First-principles data

hexagonal La₂O₃ (space group #164), N_{O}-Ge_{La}, charge +3, spin 1/2, on the O site with 4 La at a mean 2.39 Å, about C1 symmetry, nucleus: La with 7 O at 2.30 to 2.82 Å, 3.64 Å from the atom with the most spin | r2SCAN on HSE06 geometries (remark: the isotropic part lacks core polarization) | isotropic HFCC for lanthanum-139: 10.3 MHz | axial component T of the ¹³⁹La A-tensor (A∥ = a_iso + 2T): 4.12 MHz